Computed values

crystal & system & theory & remark & dTS(H–O) of the bond formed in the reaction [angstrom] & dTS(O–Si) of the bond formed in the reaction [angstrom] & O–H separation at the saddle point for the bond that breaks [angstrom] & O–Si separation at the saddle point for the bond that breaks [angstrom] & lower bound on the imaginary frequency of the transition state [cm^-1] \\
\hline
amorphous SiO2 with 4.1 OH per nm² & reaction CF3COOH → O2CCF3* + H* (opening one of the surface's Si-O bonds), 1.45 nm² cell & r2SCAN+rVV10 & one patch of a glass that a learned potential made; the slab has a lower form & 1.03 & 1.77 & 1.47 & 1.97 & 30 \\